DFT results

perovskite-phase SrTiO3, (111) film at +1% biaxial strain, space group Cc, pseudocubic axes a ≤ b ≤ c, single domain at 0 K and fixed strain; r2SCAN+rVV10 with its own Born charges and ε∞ (remark: this method missed its lab check; a very soft mode makes the permittivity uncertain normal to the film; functionals disagree over twofold along one direction; functionals disagree on how polar it is; the cell is polar, so this may be a frozen ferroelectric's response; omits the quantum motion that keeps real SrTiO3 non-polar); static permittivity along b: 318